| compound | space group | method | remark | result |
|---|---|---|---|---|
| MnCaCsCl5 | C2/c | r²SCAN + SOC | - | magnetic anisotropy constant 0.011 MJ/m³; magnetic anisotropy energy 0.017 meV per magnetic atom; spin magnetisation 0.23 T |
| C8H12CuN18O6 | P-1 | r²SCAN+rVV10 | - | mean Bader basin volume (Cu) 9.6 Å³; mean Bader basin volume (C) 7.4 Å³; mean Bader basin volume (O) 14.3 Å³; mean Bader basin volume (N) 11.5 Å³; mean Bader basin volume (H) 4.4 Å³ |
| Au5La | P6/mmm | DFT (r2SCAN) | - | mean Bader basin volume (La) 22.4 Å³; mean Bader basin volume (Au) 20.8 Å³ |
| TlRbCl2 | P4/mmm | r²SCAN+rVV10 | - | band centre from the valence band top (filled shells, Cl 3p) -1.77 eV |
| CuSr3Te2O9 | P-3m1 | DFT (r2SCAN) | - | bulk modulus 131 GPa |
| AuRh5Fe4 | P4/mmm | DFT (r2SCAN) | - | interband ε2 (0.5 eV) 23; interband ε2 (0.75 eV) 21; interband ε2 (1 eV) 29; interband ε2 (1.25 eV) 37; interband ε2 (1.5 eV) 34; interband ε2 (2 eV) 30 |
| NiZn2AsO6 | C2/c | hybrid DFT (HSE06) | - | calculated band gap 2.6 eV |
| C14H12N2O | P-1 | r²SCAN+rVV10 | - | hole mass (at 4° from a) 3.7 m_e; hole mass (normal to the ab plane) 22 m_e; hole mass (at 4° from the normal to the ac plane) 29 m_e |
| NiV6Ge | Pm-3 | DFT (r2SCAN) | - | states at the Fermi level per eV per atom of its element (V 3d) 1.09; states at the Fermi level per eV per atom of its element (Ni 3d) 0.49; states at the Fermi level per eV per atom of its element (Ge 4s) 0.021; states at the Fermi level per eV per atom of its element (Ge 4p) 0.20 |
| TiBaSi2O7 | C2 | DFT (r2SCAN) | - | hole mass (at 13° from [101]) 1.4 m_e; hole mass (along b) 2.2 m_e; hole mass (at 10° from [10−1]) 6.3 m_e |
| AlAgFr2Cl6 | Fm-3m | r²SCAN+rVV10 | - | energy above hull 12 meV/atom; density 4.94 g/cm³; formation energy with spin-orbit coupling -1.855 eV/atom |
| PaCaCs2S4 | P2/m | r²SCAN+rVV10 shifted to the HSE06 gap | - | refractive index at long wavelengths 2.08; electronic permittivity 4.32; refractive index at 589 nm 2.19; birefringence at long wavelengths 0.071; birefringence at 589 nm 0.052; onset of direct absorption at 1 per μm 2.19 eV |
| Fr2MgH4 | I4/mmm | DFT (r2SCAN) | - | formation energy -0.3 eV/atom |
| V6FeRh | Cmmm | DFT (r2SCAN) | - | width of hyperbolic range 0.00 eV; mean interband ε2 from 800 to 2500 nm 63 |
| InLa2Ca | P4/mmm | DFT (r2SCAN) | - | states at the Fermi level per eV per atom of its element (Ca 3d) 0.33; states at the Fermi level per eV per atom of its element (La 5d) 1.22; states at the Fermi level per eV per atom of its element (La 4f) 0.079; states at the Fermi level per eV per atom of its element (In 5s) 0.006; states at the Fermi level per eV per atom of its element (In 5p) 0.32 |
| Ta2Ni3Zn | P63/mmc | DFT (r2SCAN) | - | nearest neighbours (Ni–Ni) 2.36 Å; nearest neighbours (Ni–Zn) 2.41 Å; nearest neighbours (Ta–Ni) 2.77 Å |
| MgTiPt | P-3m1 | DFT (r2SCAN) | - | interband ε2 (3 eV) 9.1; interband ε2 (5 eV) 11 |
| InIrCa | Pnma | DFT (r2SCAN) | - | interband ε2 (3 eV) 11; interband ε2 (5 eV) 4.9 |
| RhLa3Sr | P63/mmc | DFT (r2SCAN) | - | formation energy -0.3 eV/atom |
| SmLi2SbS4 | P2/m | r²SCAN shifted to the HSE06 gap | 4f levels left out | calculated onset above band gap 0.58 eV; onset of direct absorption at 10 per μm 3.14 eV; direct absorption at 589 nm 0.00 per μm; efficiency of an ideal solar cell 0.5 μm thick by direct absorption 9.1 % |
| W5VNb6 | Immm | DFT (r2SCAN) | - | calculated band gap 0.0 eV |
| MnPaReO6 | P-31c | r²SCAN+U | - | electron effective mass 7.40 m_e |
| ScZrPtZn | Pmmm | DFT (r2SCAN) | - | width of hyperbolic range 0.00 eV; mean interband ε2 from 800 to 2500 nm 36 |
| PdK2TeSe | Imm2 | r²SCAN+rVV10 | - | electron mass (along a) 0.30 m_e; electron mass (along c) 0.37 m_e; electron mass (along b) 15 m_e |
| RuCoNbSc | F-43m | DFT (r2SCAN) | - | nearest neighbours (Nb–Co) 2.72 Å; nearest neighbours (Sc–Co) 2.72 Å; nearest neighbours (Sc–Ru) 2.72 Å |
| C14H16N2OPd | P-1 | r²SCAN+rVV10 | - | formation energy -0.1 eV/atom |
| SnCuPdIr | F-43m | DFT (r2SCAN) | - | absorption of a small sphere in water (400 to 700 nm) 23 μm²/μm³; absorption of a small sphere in water (700 to 1350 nm) 6.4 μm²/μm³ |
| Y2GeO5 | C2/c | DFT (r2SCAN) | - | elastic constant (C46) 14.8 GPa |
| FrAm2Ta3O10 | P4/mmm | DFT (r2SCAN) | - | field gradient Vzz (Fr) 4.57 ×10²¹ V/m²; field gradient's asymmetry (Fr) 0.00 |
| Nb3Cl7 | Cmce | DFT (r2SCAN) | - | elastic constant (C11) 68.6 GPa; elastic constant (C12) 8.9 GPa; elastic constant (C13) 19.7 GPa; elastic constant (C22) 23.9 GPa; elastic constant (C23) 8.3 GPa; elastic constant (C33) 41.3 GPa |
| Fe3Ni4Pt4 | Immm | DFT (r2SCAN) | - | resistivity times mean free path along worst axis 19.4 ×10⁻¹⁶ Ω m²; spin polarisation of current 55 % |
| SrLaGe3 | Cmcm | DFT (r2SCAN) | - | states at the Fermi level per eV per atom of its element (Sr 4d) 0.44; states at the Fermi level per eV per atom of its element (La 5d) 0.57; states at the Fermi level per eV per atom of its element (La 4f) 0.16; states at the Fermi level per eV per atom of its element (Ge 4s) 0.065; states at the Fermi level per eV per atom of its element (Ge 4p) 0.29 |